{"compound": "AuB", "space_group": "P4/nmm, no. 129", "method": "DFT-r2SCAN", "density of states N(E) averaged over approximately EF ± 0.2 eV [states/eV per atom]": 0.295, "Fermi velocity averaged over the Fermi surface [10⁵ m/s]": 6.628, "ħω_p (directional average) [eV]": 5.875, "ab-plane unscreened plasma frequency [eV]": 5.332, "unscreened plasma frequency along c [eV]": 6.834, "directionally averaged resistivity–mean free path product [10⁻¹⁶ Ω m²]": 11.41}
{"compound": "BeSe2", "space_group": "C2/m, no. 12", "method": "SCAN+rVV10", "density of states N(E) averaged over approximately EF ± 0.2 eV [states/eV per atom]": 0.162, "Fermi velocity averaged over the Fermi surface [10⁵ m/s]": 5.214}
{"compound": "LaAuAs", "space_group": "I4_1md, no. 109", "method": "SCAN+rVV10", "density of states N(E) averaged over approximately EF ± 0.2 eV [states/eV per atom]": 0.490}
{"compound": "IrAl", "space_group": "Pm, no. 6", "method": "rMS-RPBEl", "density of states N(E) averaged over approximately EF ± 0.2 eV [states/eV per atom]": 0.390}
{"compound": "TiMo2", "space_group": "Cmmm, no. 65", "method": "DFT-r2SCAN", "density of states N(E) averaged over approximately EF ± 0.2 eV [states/eV per atom]": 1.077, "ħω_p (directional average) [eV]": 6.287, "directionally averaged resistivity–mean free path product [10⁻¹⁶ Ω m²]": 6.686}
{"compound": "LiNaHgF6", "space_group": "P312, no. 149", "method": "r2SCAN+SOC", "density of states N(E) averaged over approximately EF ± 0.2 eV [states/eV per atom]": 0.892}
{"compound": "Ti2ZrVGe2", "space_group": "P-4m2, no. 115", "system": "-1.5% biaxial strain in the (001) plane, other dimensions held", "method": "DFT-HSE06", "density of states N(E) averaged over approximately EF ± 0.2 eV [states/eV per atom]": 0.623, "strain energy [meV atom⁻¹]": 7.700, "average in-plane stress (tensile positive) [GPa]": -5.097}
{"compound": "NiAuSn", "space_group": "I4/mmm, no. 139", "system": "-1.5% uniaxial strain along [100]", "method": "DFT-r2SCAN", "density of states N(E) averaged over approximately EF ± 0.2 eV [states/eV per atom]": 0.634, "strain energy [meV atom⁻¹]": 1.243, "uniaxial stress (+ tensile, − compressive) [GPa]": -1.487}
{"compound": "BaInAlGe2", "space_group": "P3m1, no. 156", "method": "WC", "density of states N(E) averaged over approximately EF ± 0.2 eV [states/eV per atom]": 0.149}
{"compound": "Rb2BaPtO4", "space_group": "I-4m2, no. 119", "method": "AM05", "density of states N(E) averaged over approximately EF ± 0.2 eV [states/eV per atom]": 1.374}
{"compound": "In2Al2GaN4As", "space_group": "Imm2, no. 44", "method": "BEEF-vdW", "density of states N(E) averaged over approximately EF ± 0.2 eV [states/eV per atom]": 0.052}
{"compound": "PtSi", "space_group": "Pm-3m", "system": "on the lattice of RuSi", "method": "TM", "density of states N(E) averaged over approximately EF ± 0.2 eV [states/eV per atom]": 0.260, "Fermi velocity averaged over the Fermi surface [10⁵ m/s]": 11.19}
{"compound": "Cu3Al5", "space_group": "Fmm2, no. 42", "system": "on the lattice of Ag3Al5", "method": "rVV10", "density of states N(E) averaged over approximately EF ± 0.2 eV [states/eV per atom]": 0.394}
{"compound": "Ca2CoPtN", "space_group": "P4/mmm", "method": "mBEEF", "density of states N(E) averaged over approximately EF ± 0.2 eV [states/eV per atom]": 0.396}
{"compound": "NbRu3", "space_group": "P6_3/mmc, no. 194", "system": "on the lattice of VRu3", "method": "r2SCAN+SOC", "density of states N(E) averaged over approximately EF ± 0.2 eV [states/eV per atom]": 1.150}
{"compound": "Rb2In2PbSn", "space_group": "P4mm, no. 99", "method": "WC", "remark": "doubtful", "density of states N(E) averaged over approximately EF ± 0.2 eV [states/eV per atom]": 0.223}